Calculated properties

Calculations on a Ga dangling bond with two As and one O back-bond near the Al2O3/cation-terminated In0.5Ga0.5As(001) interface (0.5 Å into the In0.5Ga0.5As from interface 2, the lower cation-terminated (001) face of In0.5Ga0.5As against Al2O3, total charge 0, reaction: Ga• + NH3 → Ga-NH2 + H) with r2SCAN meta-GGA (remark: one path at one site in one model; the released atom ends up bonded, not free; not checked against measurements) yield an energy of the initial state relative to the neutral dangling bond alone and NH3 in the gas of -0.87 eV.
With RPBE, we obtain for a Si dangling bond with mixed back-bonding (two O, one Si) near SiO2-covered Si(111) (1.4 Å into the amorphous SiO2 from interface 1, total charge 0, reaction: Si• + NH3 → Si-NH2 + H) (remark: one path at one site in one model; the released atom ends up bonded, not free; an end point may not be fully relaxed; not checked against measurements) an energy of the initial state relative to the neutral dangling bond alone and NH3 in the gas of 0.70 eV.